[BEEF-vdW] Co4Si [I4/m], ε_[001] = -1.5%, uniaxial: magnetic moment = 0.96 μB per atom
[OFR2] Au2MgMnN2Ni4 [I4/mmm] (remark: not the ground state): magnetic moment = 0.36 μB per atom